DFT results

formula	symmetry	system	method	remark	result
intermetallic Zr₃FeCu	No. 12	(100) surface plane, 15.7-Å-thick slab	r2SCAN meta-GGA	-	electronic density of states near the Fermi level (within about 0.2 eV) 0.912 states/eV per atom
Eu₂CN₂Cl₂	No. 12	(100) surface plane, 14.2-Å-thick slab	r2SCAN meta-GGA	-	highest spin moment of any atom 6.844 μB
hafnium tungsten molybdenum nitride HfW₃Mo₄N₈	No. 6	C_N (site 5 of 8), x_C = 12.5%	HSE06 hybrid DFT	-	electronic density of states near the Fermi level (within about 0.4 eV) 0.268 states/eV per atom
barium lanthanum zinc silicide BaLaZn₂Si₂	No. 164	Mg_Zn, sublattice concentration 1/8	HSE06 hybrid DFT	doubtful: it includes the strain energy of another functional's geometry	substitution energy 0.58 eV
BiVO4	C2	-	AM05	-	calculated energy gap 2.78 eV
ScCoCuSn	F-43m	neutral Sc vacancy, 32-atom cell	HISS	-	electronic density of states near the Fermi level (within about 0.4 eV) 0.538 states/eV per atom
barium iron nitride Ba₃FeN₃	No. 176	O_N, sublattice concentration 1/12	r2SCAN meta-GGA	-	electronic density of states near the Fermi level (within about 0.4 eV) 0.285 states/eV per atom; spin polarisation near the Fermi level 8.56 %; net spin magnetic moment per cell 0.957 μB; highest spin moment of any atom 2.379 μB
intermetallic BaMgAg	No. 129	V_Mg×, 24 atoms per supercell, pure elements as reference	HSE06 hybrid DFT	doubtful: it includes the strain energy of another functional's geometry	energy of formation 0.87 eV
intermetallic LaYInGa	-	slab model of the (110) surface, around 8 angstroms thick, outermost indium swapped out for lead	GGA-PBEsol	-	E_vac − E_F 3.69 eV
niobium(III) nitride (NbN)	No. 189	Nᵢ×, in the nitrogen-rich limit, using a cell of 36 atoms	DFT-LDA	doubtful: it includes the strain energy of another functional's geometry	energy of formation 0.10 eV
TiSiC2	Pmc21	-	GGA-PBEsol	without LO-TO splitting	maximum zone-center phonon frequency (no LO-TO splitting) 837 cm-1
yttrium iron palladium silicide YFePdSi₂	No. 119	(100) surface plane, 9.9-Å-thick slab	PBEsol+DMFT	-	maximum long-time d-shell magnetic moment in the paramagnetic phase 1.457 μB; largest instantaneous d-shell magnetic moment 2.121 μB; quasiparticle mass enhancement 1.918
magnesium mercury zinc telluride MgHg₂Zn₂Te₅	No. 119	-	PET-OMat-S (machine-learned potential)	-	E_form -0.42 eV/atom
intermetallic U₂W	No. 139	(100) surface plane, 6.8-Å-thick slab	PBEsol+D3(BJ)	-	electronic density of states near the Fermi level (within about 0.2 eV) 2.207 states/eV per atom
titanium molybdenum tungsten silicide Ti₆MoWSi₈	No. 65	-	r2SCAN meta-GGA	-	atomic volume 14.4 Å³ per atom
Ga₃SiCN₃	No. 6	-	DSH	-	calculated largest energy gap near the Fermi level 4.293 eV; calculated energy gap between occupied and unoccupied states 4.293 eV
aluminum yttrium bismuth oxide Al₂YBiO₆	No. 8	-	r2SCAN meta-GGA	doubtful: the cell and its end members may not have kept one structure	AlBiO₃–AlYO₃ mixing energy (C2/m endmembers as reference) 32.86 meV/atom
intermetallic CrRh	No. 123	-	BLYP	-	calculated energy gap 0.00 eV
yttrium scandium nitride YSc₄N₅	No. 12	(100) surface plane, 4.6-Å-thick slab	r2SCAN meta-GGA	-	mean nearest-neighbour (NN) spacing 2.030 Å; film thickness t from the outermost nuclear positions 3.232 Å; shortest interatomic distance 1.994 Å
intermetallic LaScTiIr₂	No. 119	-	r2SCAN meta-GGA	-	E_form -0.86 eV/atom
intermetallic AgCu₆	No. 148	-	GGA-PBEsol	-	stiffness matrix element C33 262.4 GPa; stiffness matrix element C44 40.32 GPa; Voigt-Reuss-Hill Poisson ratio ν_VRH 0.358; longitudinal wave velocity of the polycrystalline aggregate 4.839 km/s; polycrystalline transverse sound velocity 2.274 km/s; Debye temperature Θ_D from the average sound velocity 331.7 K
ScBi₂SbSe₆	No. 8	2D sheet, 2-layer stack	r2SCAN+D3(BJ)	doubtful	EA 5.20 eV
intermetallic MoRu₆Co₃	No. 156	Au_Ru (site 4 of 6), x_Au = 16.7%	r2SCAN meta-GGA	-	electronic density of states near the Fermi level (within about 0.4 eV) 0.904 states/eV per atom; spin polarisation near the Fermi level -17.84 %; net spin magnetic moment per cell 6.131 μB; highest spin moment of any atom 1.973 μB
ordered Mg₀.₅Zn₀.₅S	No. 156	Au_Mg, sublattice concentration 1/9	DD-RSH-CAM	-	net spin magnetic moment per cell 1 μB